Simulation summary

Formula	Space group	Method	Result
rhombohedral CsBiIn2Br6	R3	r2SCAN+rVV10	average Bader volume of Cs 42.9 Å^3; average Bader volume of Bi 22.3 Å^3; average Bader volume of In 30.7 Å^3; average Bader volume of Br 42.2 Å^3
orthorhombic ordered LaGa0.5Al1.5	Fmmm	DFT (r2SCAN)	Ga–Al nearest-neighbor distance 2.52 angstrom; La–Al nearest-neighbor distance 3.38 angstrom